Crystal & Symmetry & System & Functional & Remark & Isotropic component of the ⁹¹Zr hyperfine tensor [MHz] \\
\hline
α-quartz silica & P3$_2$21 & (P$_{\mathrm{Si}}$–Zr$_{\mathrm{Si}}$) defect complex, charge 0, spin 1/2, about C1 symmetry, nucleus: Zr with 5 O at 1.92 to 2.76 Å, part of the defect, 3.15 Å from the atom with the most spin & DD-PBE0 on HSE06 geometries & this charge is never the stable one; the isotropic part is numerically unsure by about 3 MHz; the isotropic part lacks core polarization & -1.46 \\
baddeleyite (zirconia) & - & (Cl$_{\mathrm{O}}$–Ga$_{\mathrm{Zr}}$) defect complex, charge +1, spin 1/2, on the O site with 3 Zr at a mean 2.09 Å, about C1 symmetry, nucleus: Zr with 7 O at 2.05 to 2.30 Å, 2.05 Å from the atom with the most spin & DFT-HSE06 & this charge is never the stable one; the isotropic part is numerically unsure by about 3 MHz; the isotropic part lacks core polarization & 12.9 \\
ordered Hf$_{0.5}$Zr$_{0.5}$O$_2$ & Pc & (Al$_{\mathrm{Hf}}$–W$_{\mathrm{Hf}}$) defect complex, polar orthorhombic phase, Hf and Zr in alternate (001) planes, charge -1, spin 1, about C1 symmetry, nucleus: Zr with 7 O at 2.09 to 2.29 Å, 3.38 Å from the atom with the most spin & DFT-HSE06 & hardly checked against measurements for such a metal; the isotropic part is numerically unsure by about 3 MHz; the isotropic part lacks core polarization & -6.50 \\
cubic Y2O3 & Ia-3 & Ge on Y's site next to Zr on Y's site, charge +1, spin 1/2, on the Y site with 6 O at a mean 2.28 Å and the Y site with 6 O at a mean 2.28 Å, about C1 symmetry, nucleus: Zr with 6 O at 2.00 to 2.21 Å, part of the defect, 3.87 Å from the atom with the most spin & PBEsol on HSE06 geometries & this charge is never the stable one; the isotropic part is numerically unsure by about 3 MHz; the isotropic part lacks core polarization & 1.06 \\